First-principles data

1. Na2LiTlI4 [Cmmm, orthorhombic], (010) in-plane biaxial strain of +0.5%: DFT (r2SCAN) lattice constant a 9.389 Å, lattice constant b 13.01 Å, lattice constant c 4.565 Å, density 4.556 g/cm³, mean distance to the nearest neighbour 3.166 Å, shortest distance from Tl to its first shell of neighbours 3.447 Å